Simulation summary

formula & symmetry & system & functional & remark & minimum Cd–O interatomic distance in charge state +1 [angstrom] & off-center displacement of Cd (charge state +1) [angstrom] \\
\hline
HfZrO4 & P-1 & Cd on Hf's site, an ordered alloy & DFT-r2SCAN & this charge state isn't settled & 2.22 & 0.25 \\